Calculated properties

[rev-vdW-DF2] a single Co adatom on bare θ-TaN(0001), ending in Ta (remark: functionals disagree on its spin): closest Ta separation at the energetically most favourable adsorption site = 2.43 Å, vertical adatom height in the most favourable adsorption site, referenced to the clean surface's outermost atom = 1.76 Å, Bader charge in the most favourable adsorption site = -0.60 e, adatom spin moment magnitude (Hirshfeld) at the preferred adsorption site = 0.00 μB
[RPBE//rev-vdW-DF2] O2 adsorbed on the Rh(111) surface with 1.9 preadsorbed EtCp ligands per nm², simulation cell of 1.57 nm² in the surface plane (remark: the same calculation in rev-vdW-DF2 missed its lab check on clean surfaces): adsorption energy, with more negative values meaning stronger binding = -1.03 eV
[B2GP-PLYP-D3(BJ)//ωB97X-D3(BJ)] the gas-phase dissociative ionization e⁻ + ZrCl → Zr + Cl⁺ + 2 e⁻ (remark: not checked against measurements; a ground state's spin is unsure; an atom's spin-orbit lowering may be too small): thermochemical threshold at 0 K = 17.51 eV
[r2SCAN+rVV10] clean InP(110) surface after uptake of 12.2 Cl atoms/nm², lateral cell area of 1.47 nm² (remark: a rebuilt layer, which a real surface needn't reach; from a provisional projection): initial-state average ICOHP of the back bonds to P left unbroken, for surface In that gains 1 added Cl neighbours = -4.35 eV, average In-P back-bond ICOHP after surface modification (unbroken bonds, surface In with 1 added Cl) = -4.63 eV